Computed values

When a substitutional fluorine impurity (F_O) in an amorphous oxide of In and Zn in the atomic ratio 1:2 (O site with nearest neighbors before doping at 1.92, 1.99, 2.08 Å (Zn) and 2.10 Å (In), E_C − E_F = 0, energies referred to ½F2 and ½O2) is calculated with HSE06 (relaxed in HSE06) (remark: a learned potential made the glass; not checked against measurements; one site in one model), the charged-state formation energy (q = -1) is 0.89 eV.

We ran HISS on Si on C's site near the interface of SiO2 on the polar faces of 4H-SiC (0.4 Å into the 4H-SiC from interface 2, the C face, (000-1), of 4H-SiC against SiO2, at a site bonded to 4 Si, Fermi level at the VBM of 4H-SiC, against Si and graphite) (remark: one site in one model; not checked against measurements) and found that its ΔH_f (q = +1) is 2.93 eV, its ΔH_f (q = 0) is 3.41 eV and its ΔH_f (q = -1) is 8.59 eV.

When a-In2O3 containing one excess H2O as molecular water or two hydroxyls (at a site beside a void where it rests at charge 0 as two hydroxyls, with O bonded to In at 2.15 Å, In at 2.17 Å, In at 2.19 Å, and O bonded to In at 2.14 Å, In at 2.17 Å, Fermi level at the conduction band minimum, against water vapour) is calculated with DD-PBE0 (remark: a learned potential made the glass; not checked against measurements, and a related check on crystals missed; without dispersion; one site in one model), the charged-state formation energy (q = 0) is -0.88 eV.

We ran DD-PBE0 on nitrogen substituting for oxygen in amorphous indium gallium zinc oxide (In:Ga:Zn = 2:2:1) (O position with first-shell Ga at 1.82, 1.86 Å and Zn at 1.95 Å in the undefected host, E_F at the CB minimum, (1/2)N2 and (1/2)O2 as energy references) (remark: a learned potential made the glass; not checked against measurements, and a related check on crystals missed; a single hole may be bound too weakly; one site in one model) and found that its charged-state formation energy (q = 0) is 4.46 eV.

We ran rev-vdW-DF2 on CH2CHCH surface species on an MoSi2(112) slab (tetragonal, Si-terminated) (remark: this method missed its lab check) and found that its formation energy relative to CH4(g) and H2(g) is 2.32 eV.

We ran HSE06 (relaxed in HSE06) on a-In-Ga-O (In:Ga = 1:1) containing an F_i defect (fluoride site at q = -1, F–In bond lengths 2.16 and 2.18 Å, Fermi level at the CBM, referenced to ½F2) (remark: a learned potential made the glass; not checked against measurements; one site in one model; includes a lasting rearrangement of the glass) and found that its charged-state formation energy (q = -1) is -3.17 eV.

When NiCp adsorbed on Al/Ni-terminated NiAl(110) precovered with 12.2 Al per nm² (slab cell with a surface area of 1.64 nm²) is calculated with RPBE//rev-vdW-DF2 (remark: the same calculation in rev-vdW-DF2 missed its lab check on clean surfaces), the E_f [reference phases: Ni(s), CH4(g), H2(g)] is 5.66 eV.

We ran RPBE//rev-vdW-DF2 on CCHCHCHC on Ru(0001) (remark: the same calculation in rev-vdW-DF2 missed its lab check) and found that its formation energy relative to CH4(g) and H2(g) is 5.60 eV.

When substitutional N at the O site in amorphous Ga2O3 (at an O site with original Ga–O bond lengths of 1.86, 1.86 and 1.91 Å, E_F at the CBM, referenced to ½N2 and ½O2) is calculated with DD-PBE0 (remark: a learned potential made the glass; not checked against measurements, and a related check on crystals missed; a single hole may be bound too weakly; one site in one model), the charged-state formation energy (q = 0) is 4.99 eV.

When the molecular O2 interstitial defect in low-density a-InGaZnO4 (4.75 g/cc) (void-adjacent site where it sits as triplet O2 in charge state 0, neither O bonded to a metal, E_F at the CBM, relative to O2 gas) is calculated with DD-PBE0 (remark: a learned potential made the glass; not checked against measurements, and a related check on crystals missed; without dispersion; one site in one model), the charged-state formation energy (q = 0) is 0.00 eV and the charged-state formation energy (q = -1) is -0.99 eV.

We ran HSE06 hybrid DFT on an interstitial N2 molecule in amorphous In-Ga-Zn oxide (In:Ga:Zn = 3:1:2) (at a site beside a void where it rests at charge 0 as an N2 molecule, with N bonded to Zn at 2.18 Å, and N bonded to Zn at 2.28 Å, Fermi level at the conduction band minimum, against N2 gas) (remark: a learned potential made the glass; not checked against measurements; without dispersion; one site in one model) and found that its charged-state formation energy (q = 0) is 1.49 eV.

We ran HSE06 hybrid DFT on interstitial hydrogen near the interface of a HfO2/SiO2 stack on Si0.75Ge0.25(001) strained to the Si lattice (0.4 Å into the Si0.75Ge0.25 from interface 4, the lower (001) face of Si0.75Ge0.25 against SiO2, bonded to 2 Si at charge +1, bonded to 1 Si at charge -1, Fermi level at the VBM of Si0.75Ge0.25, against H2 molecules) (remark: one site in one model; its depth differs with its charge; not checked against measurements) and found that its ΔH_f (q = -1) is 0.53 eV.

When Cl on O's site in amorphous In-Ga oxide (In:Ga = 2:1) (at an O site originally bonded to Ga at 1.86 Å, Ga at 1.94 Å, In at 2.26 Å, Fermi level at the conduction band minimum, against ½Cl2 and ½O2) is calculated with HSE06 (relaxed in HSE06) (remark: a learned potential made the glass; not checked against measurements; one site in one model), the charged-state formation energy (q = +1) is 1.66 eV.

We ran DD-PBE0 on nitrogen substituting for oxygen in amorphous indium gallium zinc oxide (In:Ga:Zn = 4:1:1) (O site, original bond lengths 2.07 Å (Ga) and 2.18, 2.19, 2.20 Å (In), Fermi energy at the CBM, relative to ½N2 and ½O2) (remark: a learned potential made the glass; not checked against measurements, and a related check on crystals missed; a single hole may be bound too weakly; one site in one model) and found that its charged-state formation energy (q = 0) is 4.99 eV.

When interstitial H near the interface of HfO2/SiO2 on Si(110) (2.3 Å into the amorphous HfO2 from interface 3, the second interface of SiO2 with HfO2, bonded to 1 O at charge +1, bonded to 3 Hf at charge -1, Fermi level at the VBM of Si, against H2 molecules) is calculated with HSE06 hybrid DFT (remark: one site in one model; not checked against measurements), the ΔH_f (q = 0) is 2.38 eV and the ΔH_f (q = -1) is 1.87 eV.

When COOH adsorbed on N/Ti-terminated TiN(100) is calculated with r2SCAN+rVV10//rev-vdW-DF2 (remark: the same calculation in rev-vdW-DF2 missed its lab check), the formation energy relative to H2O(g), CH4(g) and H2(g) is 1.43 eV.

When SiHCH3 surface species on a TaSi2(10-12) slab with silicon termination is calculated with optB88-vdW//rev-vdW-DF2 (remark: the same calculation in rev-vdW-DF2 missed its lab check; the surface itself rearranges), the formation energy relative to CH4(g), SiH4(g) and H2(g) is -0.71 eV.

When SiN* on γ-TiAl(110) with Al termination is calculated with rev-vdW-DF2 (remark: this method missed its lab check), the formation energy relative to NH3(g), SiH4(g) and H2(g) is -1.39 eV.

When Mo(CO)2(NO) on Mo(321) is calculated with RPBE//rev-vdW-DF2 (remark: the same calculation in rev-vdW-DF2 missed its lab check; some starts fell apart, so it may be short-lived), the formation energy w.r.t. Mo(s) + CH4(g) + H2O(g) + NH3(g) + H2(g) is 3.72 eV.

We ran DD-PBE0 on the V_O-2H complex in a-InGaZnO with In:Ga:Zn = 2:3:1 (site mean, E_F set to the CBM, μ values = ½E(O2) and ½E(H2)) (remark: a learned potential made the glass; not checked against measurements) and found that its charged-state formation energy (q = +2) is 3.85 eV and its charged-state formation energy (q = 0) is 3.99 eV.

When acac adsorbed on Co/Si-terminated CoSi(100) (acac: acetylacetonate) is calculated with r2SCAN+rVV10//rev-vdW-DF2 (remark: the same calculation in rev-vdW-DF2 missed its lab check; the slab's lower magnetic state isn't used), the formation energy relative to CH4(g), H2O(g) and H2(g) is 4.05 eV.

When Ni(CO)3 adsorbed on Ni/Si-terminated NiSi(010) (axes b < a < c) is calculated with r2SCAN+rVV10//rev-vdW-DF2 (remark: the same calculation in rev-vdW-DF2 missed its lab check), the formation energy ΔE_f with respect to solid nickel and gaseous CH4, H2O and H2 is 4.87 eV.

We ran HISS on interstitial H near the interface of amorphous Hf0.5Zr0.5O2 on amorphous SiO2 (1.3 Å into the amorphous SiO2 from interface 1, bonded to 1 O at charge +1, bonded to 1 Si at charge -1, Fermi level at the VBM of amorphous Hf0.5Zr0.5O2, against H2 molecules) (remark: one site in one model; the H stays a proton, with its electrons on the stack's own atoms; not checked against measurements) and found that its ΔH_f (q = 0) is 1.93 eV.

We ran DD-PBE0 on a-In-Ga-O (In:Ga = 3:1) containing an F_i defect (mean across sites, E_F at CBM, reservoir ½F2) (remark: a learned potential made the glass; not checked against measurements) and found that its charged-state formation energy (q = -1) is -2.98 eV.

We ran HISS on interstitial O2 in amorphous Ga-Zn-O (Ga:Zn = 1:2) (void-adjacent site where it sits as triplet O2 in charge state 0, neither O bonded to a metal, E_F at the CBM, relative to O2 gas) (remark: a learned potential made the glass; not checked against measurements, and a related check on crystals missed; without dispersion; one site in one model) and found that its charged-state formation energy (q = 0) is 0.14 eV and its charged-state formation energy (q = -1) is -0.92 eV.

We ran r2SCAN+rVV10//rev-vdW-DF2 on CHOH surface species on a Mo3Si(110) slab with silicon termination (remark: the same calculation in rev-vdW-DF2 missed its lab check) and found that its formation energy relative to CH4(g), H2O(g) and H2(g) is 1.62 eV.

We ran optB88-vdW//rev-vdW-DF2 on SiHF2 adsorbed on Si-terminated tetragonal WSi2(112) (remark: the same calculation in rev-vdW-DF2 missed its lab check) and found that its formation energy relative to HF(g), SiH4(g) and H2(g) is -3.40 eV.

When V_OH defect (one H inside an O vacancy) in a-In-Ga-Zn-O with In:Ga:Zn = 3:2:1 (site mean, E_F set to the CBM, μ values = ½E(O2) and ½E(H2)) is calculated with HSE06 hybrid DFT (remark: a learned potential made the glass; not checked against measurements; some of its traps are shallow in r2SCAN, and may ionise in a larger cell), the charged-state formation energy (q = -1) is 4.56 eV.

When the Si-terminated C49-TiSi2(021) slab (cell edges a < c < b) with adsorbed CH3CH2CH2 is calculated with optB88-vdW//rev-vdW-DF2 (remark: the same calculation in rev-vdW-DF2 missed its lab check), the formation energy relative to CH4(g) and H2(g) is 0.93 eV.

When CHC(C)O on Ir(211) is calculated with RPBE//rev-vdW-DF2 (remark: the same calculation in rev-vdW-DF2 missed its lab check), the formation energy relative to CH4(g), H2O(g) and H2(g) is 4.25 eV.

When nitrogen substituting for oxygen in amorphous indium gallium zinc oxide (In:Ga:Zn = 3:1:1) (O site, original bond lengths 1.87 Å (Ga) and 2.18, 2.25, 2.30 Å (In), Fermi energy at the CBM, relative to ½N2 and ½O2) is calculated with HISS (remark: a learned potential made the glass; not checked against measurements, and a related check on crystals missed; a single hole may be bound too weakly; one site in one model), the charged-state formation energy (q = 0) is 5.11 eV.

We ran optB88-vdW//rev-vdW-DF2 on WHO2Cl adsorbed on W(110) (remark: the same calculation in rev-vdW-DF2 missed its lab check; some starts fell apart, so it may be short-lived) and found that its formation energy ΔE_f with respect to solid tungsten and gaseous HCl, H2O and H2 is -4.08 eV.